DFT results

PBEsol run on Bi2ScAlO6 (R3) finished: Hill shear modulus = 61.07 GPa, Young's modulus (Voigt–Reuss–Hill average) = 156.9 GPa, highest Gamma-point phonon wavenumber of the calculated cell = 692.2 1/cm, ΔE_mix vs. R3c BiAlO3 and R3c BiScO3 = 7.273 meV atom⁻¹, Hill-averaged Poisson ratio = 0.285, polycrystalline longitudinal elastic wave velocity v_l = 5.051 km/s
rigid-ion Morse (force field) run on SnNiO3 (#161) (remark: not the ground state) finished: Hill shear modulus = 100.3 GPa, Young's modulus (Voigt–Reuss–Hill average) = 255.3 GPa, stiffness matrix element C11 = 317.8 GPa, stiffness matrix element C12 = 118.6 GPa, stiffness matrix element C13 = 125.2 GPa, stiffness matrix element C33 = 309.9 GPa
PBEsol run on ordered Al0.5In0.5P0.25As0.25Sb0.5 (#42) finished: Hill shear modulus = 28.43 GPa, Young's modulus (Voigt–Reuss–Hill average) = 73.17 GPa, highest Gamma-point phonon wavenumber of the calculated cell = 362.9 1/cm, ΔE_mix vs. I-42m In4PAsSb2 and I-42m Al4PAsSb2 = 8.623 meV atom⁻¹, Hill-averaged Poisson ratio = 0.287, hardness (Vickers, empirical estimate) = 4.293 GPa
MACE-MPA-0 (machine-learned potential) run on Sc2GeO (#194) finished: Hill shear modulus = 54.05 GPa, Young's modulus (Voigt–Reuss–Hill average) = 141.1 GPa, stiffness matrix element C11 = 195.9 GPa, stiffness matrix element C12 = 82.30 GPa, stiffness matrix element C13 = 88.59 GPa, stiffness matrix element C33 = 176.4 GPa